Simulation summary

ilmenite-type LiNbO3 (space group R-3), +2.25% uniaxial strain along [1-100]; QSGW; calculated bandgap 6.9 eV [measured: unstrained LiNbO3 (R3c): band gap 4.0 eV (approximate value)]
orthorhombic LaPS (space group Pnma, orthorhombic), ε_[100] = +3%, uniaxial; r²SCAN; conduction-band effective mass 0.36 m_e
monoclinic Lu₂NbO₇Sc (space group Cm, monoclinic); SCAN (remark: doubtful); conduction-band effective mass 2.81 m_e
monoclinic AlLiSe₂ (space group Cm, monoclinic); HSE06; median photon energy of the optical transitions 7.183 eV; total energy with respect to the I4̄2d-ordered phase 133.9 meV per atom
cubic PPdRu (space group F4̄3m, cubic); r²SCAN; D(E) averaged from about 0.2 eV below to about 0.2 eV above E_F 0.382 states/eV per atom; average Fermi velocity 7.428 10⁵ m/s
orthorhombic CuMoO₄ (space group Cmcm, orthorhombic), ε_[100] = +0.8%, uniaxial; GW (G0W0@HSE06); calculated bandgap 5.1 eV
Ca2Ag2Bi2Se3S3 (space group Pm); MACE-MPA-0 (machine-learned potential); G_Hill 16.89 GPa; modulus of elasticity (Hill average) 44.43 GPa; ν (Hill average) 0.315; longitudinal wave velocity of the polycrystalline aggregate 3.382 km s⁻¹; transverse wave speed c_T in a polycrystalline solid 1.756 km s⁻¹; elastic Debye temperature θ_D 196.4 K
monoclinic F₂O₆ScSe₂Y (space group Pm, monoclinic); PBEsol; V/N 15 Å³/atom